ordered Mg0.5Zn0.5O [Cm]
functional: PBEsol
remark: doubtful
harmonic average of the effective mass of holes over crystal directions: 1.014 m_0

CaSnZr2O6 [P4/mmm]
functional: PBE
remark: doubtful
harmonic average of the effective mass of holes over crystal directions: 1.569 m_0

ordered Sn0.25Si0.75O2 [C2], in the unit cell of GeSi3O8
functional: PBEsol
remark: doubtful
harmonic average of the effective mass of holes over crystal directions: 3.711 m_0

ordered WS0.5Se1.5, two-dimensional (2D) nanosheet
functional: PBE
harmonic average of the effective mass of holes over crystal directions: 0.442 m_0